DFT results

compound, space group, theory, shear elastic modulus [GPa], Young modulus [GPa]
cubic calcium indium oxide (CaIn₂O₄), Fd3̄m, r²SCAN+rVV10, 40, 109
BaMg2Sb2, P-3m1, r²SCAN+rVV10, 28, 68
tetragonal RbNa(OH)₂, I4/mcm, r²SCAN+rVV10, 17, 44
tetragonal Fe-Ga-Al compound Fe₅GaAl₄, P4/mmm, r2SCAN, 81.4, 205
hexagonal Co-Pd compound Co₃Pd, P6₃/mmc, r2SCAN, 79, 210
orthorhombic titanium gallium carbide (Ti₆GaC₄), Cmcm, r2SCAN, 142, 344
tetragonal palladium thallium arsenide (Pd₅TlAs), P4/mmm, PBEsol, 59, 157
La2Co3RuGe4, P-4m2, r2SCAN, 68, 171
orthorhombic Ti-Nb-In compound Ti₄NbIn₃, Cmmm, r2SCAN, 55, 144
orthorhombic Sc₅As₄Te, Immm, r2SCAN, 59, 143
BaSbO2I, Cmcm, r2SCAN, 19, 48
rhombohedral Hf₄C₃N, R3̄m, r2SCAN, 201, 476